First-principles data

DFT-LDA predicts that a slab model of the (010) surface of FeSb$_2$ (thickness ≈ 13 Å, As substituted for the outermost Sb) has a near-Fermi-level density of states (DOS, window half-width ≈ 0.2 eV) of 0.667 states/eV per atom, a spin polarisation in the vicinity of the Fermi level of -12.55 % and a highest spin magnetic moment among all atomic sites of 0.964 μB. PET-OMat-S (machine-learned potential) predicts that ordered PtGe$_{0.125}$Si$_{0.875}$ (space group Pm) has a maximum zone-centre phonon frequency ω$_{max}$ of the modelled cell of 402.2 cm⁻¹. PET-MAD-S 1.6 (machine-learned potential) gives ordered GaSb$_{0.25}$P$_{0.75}$ (space group P-43m) a maximum zone-centre phonon frequency ω$_{max}$ of the modelled cell of 337.6 cm⁻¹ and a GaSb–GaP mixing energy (F-43m endmembers as reference) of 66.12 meV/atom. HSE06@PBE gives a two-dimensional crystal of rhombohedral Sb2SSeTe (space group R3m) (2-layer) (remark: doubtful) a valence band maximum below the vacuum level of 4.41 eV. DFT (PBE) predicts that a neutral vacancy on the Hg sublattice in ordered Cd$_{0.5}$Hg$_{0.5}$S$_{0.5}$Se$_{0.5}$ (space group R3m) (28-atom host supercell, chemical potentials taken from the elemental phases) has a formation energy of 2.16 eV. DFT (PBE) gives a neutral vacancy on the F sublattice in CaF$_2$ (space group Fm-3m) (24 atoms/cell) a calculated largest eigenvalue gap in the neighborhood of the Fermi level of 5.309 eV and a calculated energy gap between occupied and unoccupied states of 0.605 eV. As measured, undoped CaF2 (Fm-3m) has a band gap of 12.1 eV. DFT (PBE) gives MoTe$_2$ (space group P2$_1$/m) a near-Fermi-level density of states (DOS, window half-width ≈ 0.4 eV) of 0.367 states/eV per atom. PBEsol+D3 gives the (110) face of beta-SrSi$_2$ (slab thickness = 6.2 Å) (remark: doubtful: it includes the strain energy of another functional's geometry) a surface energy of 0.95 J/m^2. DFT (PBE) gives MgZn3O4 (space group Pm-3m) a Debye temperature (elastic) of 548.2 K. DFT (PBE) predicts that a neutral vacancy on the O sublattice (site 2 of 4) in Ta$_2$YLaO$_8$ (space group P2) (24-atom host supercell, chemical potentials taken from the elemental phases) has a formation energy of 6.50 eV. DFT (PBE) predicts that the (11-20) face of PtSeTe (space group P3m1) (slab thickness = 5.9 Å) has an average nearest-neighbor distance of 2.539 Å, a distance between the top and bottom atomic planes of the slab of 3.697 Å and a shortest interatomic distance of 2.454 Å. DFT (PBE) predicts that the (11-20) face of WC-type NbN (slab thickness = 5.9 Å) has a work function of 3.99 eV. When NbN (phase not stated) is measured, the work function is 3.92 eV.